crystal, symmetry, functional, energy of formation [eV/atom]
FeAl(BO3)2, C2, r2SCAN+U, -2.55
KB3S5, C2, r2SCAN, -0.71
HgCs2SiTe4, C2/c, r2SCAN+rVV10, -0.69
Y2Ca3C10, Immm, r2SCAN, -0.22
Y2MnTe7, Cmcm, r2SCAN+rVV10, -0.97
Sn4Sb, R-3m, r2SCAN, 0.09
BeZr4B7, P6/mmm, r2SCAN, -0.97
Be2Si2C3, I-4m2, HSE06, -0.11
SiB4As3, P-43m, r2SCAN, 0.02
tungsten aluminium boride MAB phase, -, r2SCAN, -0.33
PdNiP4, P-1, r2SCAN+rVV10, -0.45
Ba4ZnGaN4, Cmmm, r2SCAN+rVV10, -0.65
Au3Cu2Fe3, P4/mmm, r2SCAN, 0.01
Ti4Sr4N7, P-42m, r2SCAN, -1.48
Nb2MgN3, P-31m, r2SCAN, -1.32
Cu4LaRbO8, Pban, HSE06, -1.10